With rev-vdW-DF2//r²SCAN+rVV10, we obtain for (cyclopentadienyl)tris(dimethylamido)hafnium adsorbed on a full inhibitor layer of hexanethiol (bound by HexSH → C6H13S* + ½ H2; 6.1 per nm²) on bare tungsten(110) (simulation cell cross-section 1.48 nm²) (remark: not checked against measurements) an E_ads of the molecule (negative = bound) of -0.34 eV.
Calculations on phenylphosphonic acid adsorbed on bare (100) face of TiN (simulation cell cross-section 1.16 nm²) with optB88-vdW//r²SCAN+rVV10 (remark: not checked against measurements) yield an E_ads of the molecule (negative = bound) of -1.86 eV.
With HSE06-D3(BJ)//r²SCAN+rVV10, we obtain for (cyclopentadienyl)tris(dimethylamido)hafnium adsorbed on a full inhibitor layer of (dimethylamino)trimethylsilane (bound by SiMe3(NMe2) + H* → SiC3H9* + C2H7N; 2.8 per nm²), less one molecule per cell, on amorphous SiO2 surface bearing 4.1 OH groups per nm² (simulation cell cross-section 1.45 nm²) (remark: not checked against measurements; one patch of a glass that a learned potential made; the slab has a lower form) an E_ads of the molecule (negative = bound) of -0.83 eV.
Calculations on dicarbonyl(methylcyclopentadienyl)(nitrosyl)molybdenum adsorbed on a full inhibitor layer of acetic acid (bound by AcOH + NH2* → C2H3O2* + NH3; 4.3 per nm²), less one molecule per cell, on amorphous Si3N4 with 4.3 NH2 and 4.3 NH per 100 Å² of surface (simulation cell cross-section 1.16 nm²) with HSE06-D3(BJ)//r²SCAN+rVV10 (remark: not checked against measurements; one patch of a glass that a learned potential made; the slab has a lower form) yield an E_ads of the molecule (negative = bound) of -0.90 eV.
Calculations on methoxo(methyl)bis(methylcyclopentadienyl)hafnium adsorbed on a full inhibitor layer of acetylacetone (enol) (bound by Hacac → C5H7O2* + ½ H2; 2.5 per nm²), less one molecule per cell, on bare ruthenium(0001) (simulation cell cross-section 1.57 nm²) with r²SCAN+rVV10 (remark: not checked against measurements) yield an E_ads of the molecule (negative = bound) of -1.29 eV.
Calculations on butanethiol adsorbed on aminated monoclinic HfO2(001), with 3.8 bridging NH2 and 3.8 bridging OH per nm² (1.06 nm² cell) with r²SCAN+rVV10 (remark: not checked against measurements; the slab has a lower form) yield an E_ads of the molecule (negative = bound) of -0.86 eV.